First-principles data

formula	space group	case	theory	remark	result
monoclinic HfO2	-	Lu_Hf-In_Hf, net spin 1 μB at charge -1 and 0 μB at charge -2, in a metastable form at charge -1	r2SCAN	one charge is never the lowest (negative U); the pair isn't bound at some charges; depends on the cell's size; this method missed its lab check	(2-/-) defect level above the top of the valence band 0.26 eV; (2-/-) defect level below the bottom of the conduction band 4.33 eV
bare Mo(110)	-	loss peak (mostly the umbrella of CH3 bonded to three Mo) in the infrared difference spectrum (after less before, reacting groups only, field normal to the surface, 20 cm-1 line width) of the step Me* → CH2* + H* (earlier: Me is adsorbed alone), 1.1 nm² cell	r2SCAN+rVV10	such values missed their lab check in r2SCAN+rVV10; the product may have lower forms	harmonic frequency ω 1254 cm-1
reaction Hf(MeCp)2N* → Hf(MeCp)2* + N* on Hf/N-terminated HfN(100)	-	-	harmonic transition-state theory on rev-vdW-DF2	this method missed its lab check on barriers; an adsorbate's ring lies on the surface, and has nearly left its metal; the barrier may be far too high, as the path may not begin at the reactant's lowest pose	log10 of the forward rate coefficient in s⁻¹ at 200 °C -17.2; log10 of the forward rate coefficient in s⁻¹ at 300 °C -12.0; log10 of the forward rate coefficient in s⁻¹ at 400 °C -8.5
bixbyite In2O3	Ia-3	Cd on In's site, C2-symmetric In site, charge -1, no free-carrier scattering, 1e20 defects/cm³	PBEsol (partly with r2SCAN force constants) + T-matrix and Boltzmann transport	the same calculation in r2SCAN missed its lab check on dopants that give free carriers	mean phonon-defect scattering rate at 0.5 THz (mass perturbation only) 7.5e-06 ns⁻¹; mean phonon-defect scattering rate at 1 THz (mass perturbation only) 0.00012 ns⁻¹; mean phonon-defect scattering rate at 1.5 THz (mass perturbation only) 0.00067 ns⁻¹; mean phonon-defect scattering rate at 2 THz (mass perturbation only) 0.0025 ns⁻¹; mean phonon-defect scattering rate at 3 THz (mass perturbation only) 0.020 ns⁻¹; mean phonon-defect scattering rate at 4 THz (mass perturbation only) 0.055 ns⁻¹
free-standing α-Al2O3 in the corundum structure (R-3c, (01-12) slab, thickness = 8 cation layers)	-	indexed on a 4.8 × 4.8 × 13.0 Å cell, with 1 × (O replaced by 2 Cl) on each face per 24 Å² cell	r2SCAN+rVV10	not checked against measurements	average Bader charge per cation in cation layer 1 from each surface, both sides averaged 2.49 e; average Bader charge per cation in cation layer 2 from each surface, both sides averaged 2.50 e; average Bader charge per cation in cation layer 3 from each surface, both sides averaged 2.52 e; average Bader charge per cation in cation layer 4 from each surface, both sides averaged 2.52 e
O interstitial near the amorphous SiO2/amorphous InGaZnO4 interface	-	4.7 Å into the amorphous InGaZnO4 from interface 1, bonded to 1 Ga + 1 In + 1 O at charge +2, bonded to 2 Ga + 2 In at charge -2	HISS	one site in one model; includes a wider rearrangement of the stack; the defect moves or rebonds away from this site; not converged with the cell's size; its depth differs with its charge; the same calculation in HSE06 missed its lab check	effective U for charge state 0 2.03 eV
single H atom adsorbed on monolayer 1T-PtS2	-	-	transition-state theory on r2SCAN+rVV10	this method missed its lab check on barriers; the prefactor is assumed, and may be tenfold off	hopping rate per path in the easiest direction at 25 °C 2.6 s⁻¹; hopping rate per path in the easiest direction at 100 °C 1000 s⁻¹; hopping rate per path in the easiest direction at 250 °C 970000 s⁻¹; hopping rate per path in the easiest direction at 400 °C 4.6e+07 s⁻¹
otherwise unpassivated InP(110) surface	-	reaction H* + H* → H2(g) (recombinative desorption) at two bonded surface atoms (In-H and P-H), 1.47 nm² cell	transition-state theory on HSE06-D3(BJ)//r2SCAN+rVV10	r2SCAN+rVV10 missed its lab check on barriers; a higher saddle may lie on the way	decadic logarithm of the kinetic constant for passing over the barrier, k in s⁻¹, at 400 °C 0.6; decadic logarithm of the kinetic constant for passing over the barrier, k in s⁻¹, at 550 °C 2.9; decadic logarithm of the kinetic constant for passing over the barrier, k in s⁻¹, at 700 °C 4.5